Simulation summary

Task: estimate the DFT (r2SCAN) result for an O atom (bonded to 2 In and 1 Ga; 3.50 Å from the defect) at an O vacancy holding one H (charge +1; as H on metal; the missing O was bonded to 3 In; nearest metals In at 1.9 Å, In at 2.1 Å, In at 2.1 Å, Zn at 3.2 Å and Zn at 3.4 Å) in low-density amorphous InGaZnO₄ (4.75 g/cm³) (remark: not checked against measurements; a learned potential made the glass; without the cell's charged background, about 0.2 eV higher per unit of positive charge; with the core hole its sign may differ).
Answer: initial-state O 1s binding-energy shift (relative to its element's mean in the defect-free film) -0.40 eV and initial-state O 1s binding-energy shift (relative to the same atom without the defect) 0.09 eV